r2SCAN+rVV10 run on C2F9N2Na2O3S2Sb5 [P-1] finished: per-atom electron population of the occupied O(2p) states = 5.0, centroid of the occupied O 2p PDOS (E_VBM = 0) = -3.76 eV, per-atom electron population of the occupied N(2p) states = 3.8, centroid of the occupied N 2p PDOS (E_VBM = 0) = -3.69 eV, per-atom electron population of the occupied S(3p) states = 4.2, centroid of the occupied S 3p PDOS (E_VBM = 0) = -2.21 eV
r²SCAN run on Li2O15U3V2 [I41/amd] finished: per-atom electron population of the occupied U(6d) states = 1.6, centroid of the occupied U 6d PDOS (E_VBM = 0) = -2.98 eV, per-atom electron population of the occupied U(5f) states = 2.6, centroid of the occupied U 5f PDOS (E_VBM = 0) = -1.58 eV, per-atom electron population of the occupied V(3d) states = 2.9, centroid of the occupied V 3d PDOS (E_VBM = 0) = -3.15 eV
r2SCAN+U run on F5Fe3O [Pmn21] finished: per-atom electron population of the occupied Fe(3d) states = 6.0, centroid of the occupied Fe 3d PDOS (E_VBM = 0) = -4.69 eV, per-atom electron population of the occupied O(2p) states = 5.2, centroid of the occupied O 2p PDOS (E_VBM = 0) = -3.93 eV, per-atom electron population of the occupied F(2p) states = 5.7, centroid of the occupied F 2p PDOS (E_VBM = 0) = -5.85 eV
r²SCAN run on Cu2Ga2Pt2Zn [C2/m] finished: per-atom electron population of the occupied Pt(5d) states = 9.1, platinum 5d band centre (filled states only, Fermi level at zero) = -3.87 eV, per-atom electron population of the occupied Cu(3d) states = 9.7, copper 3d band centre (filled states only, Fermi level at zero) = -3.24 eV, per-atom electron population of the occupied Zn(3d) states = 10, zinc 3d band centre (filled states only, Fermi level at zero) = -7.84 eV
r²SCAN run on Gd3O7Os [Amm2] finished: per-atom electron population of the occupied O(2p) states = 4.9, centroid of the occupied O 2p PDOS (E_VBM = 0) = -3.30 eV
r2SCAN+rVV10 run on Ga2SbSn [I-42d] finished: per-atom electron population of the occupied Sn(5p) states = 2.5, tin 5p band centre (filled states only, Fermi level at zero) = -2.30 eV, per-atom electron population of the occupied Sb(5s) states = 1.4, antimony 5s band centre (filled states only, Fermi level at zero) = -9.30 eV, per-atom electron population of the occupied Sb(5p) states = 3.3, antimony 5p band centre (filled states only, Fermi level at zero) = -2.68 eV
r²SCAN run on FO3PZn [P-1] finished: per-atom electron population of the occupied F(2p) states = 5.5, centroid of the occupied F 2p PDOS (E_VBM = 0) = -4.95 eV
r²SCAN run on B2CdHfO6 [R-3] finished: per-atom electron population of the occupied Cd(4d) states = 10, centroid of the occupied Cd 4d PDOS (E_VBM = 0) = -6.08 eV, per-atom electron population of the occupied Hf(5d) states = 1.6, centroid of the occupied Hf 5d PDOS (E_VBM = 0) = -3.83 eV, per-atom electron population of the occupied B(2p) states = 1.0, centroid of the occupied B 2p PDOS (E_VBM = 0) = -4.59 eV